Formula, Space group, Functional, Computed band gap E_g [eV]
rhombohedral C2 Hg1 Na2 O6, R-3, r2SCAN meta-GGA, 2.18